compound	symmetry	case	method	remark	result
BeHg₃Te₃S	R3m	-	GGA-PBEsol	-	polycrystalline longitudinal sound velocity 3.014 km s⁻¹; speed of sound (shear waves, polycrystal) 1.446 km s⁻¹; Debye temperature (elastic) 158.4 K
Zn₂Si₃O₈	C2/m	neutral silicon interstitial, 26-atom cell, from the pure elements	r2SCAN meta-GGA	doubtful: it includes the strain energy of another functional's geometry	E_f 4.16 eV